Computed values

crystal & system & functional & remark & segregation energy from its most stable site in bulk W (negative if bound) (most stable site) [eV] \\
\hline
P at the Σ = 9 (114)[1$\bar{1}$0] symmetric tilt grain boundary in bcc W & solute coverage of 1.17 nm⁻² & r2SCAN & this method missed its lab check & -3.01 \\